Calculated properties

Calculations on tetragonal CoRa2F6 (space group I4/mmm) with r2SCAN+U yield an absolute value of the spin moment μ_S at the Co site (SOC included) of 2.59 μB.